DFT results

crystal  space group  case  theory  remark  result
anatase TiO2  I41/amd  point defect Bi_{Ti}, 0 charge state, electron spin 1/2, approximately tetragonal (D2d) center  DD-PBE0 on HSE06 geometries  this charge is never the stable one  net spin magnetization summed over all Bi sites 0.21 electrons; net spin magnetization summed over all O sites 0.64 electrons; net spin magnetization summed over all Ti sites 0.15 electrons
Si  -  (Va_{Si}–Bi_{Si}) defect complex, q = +1, S = 1, approx. Cs point group  r²SCAN on HSE06 geometries  the ground state is unsure  net spin magnetization summed over all Bi sites 0.02 electrons; net spin magnetization summed over all Si sites 1.98 electrons